{"compound": "SnGeSeTe", "space_group": "Pmn21", "system": "-3% biaxial strain in the (010) plane", "method": "rev-vdW-DF2", "volume [Å3/atom]": 26.5}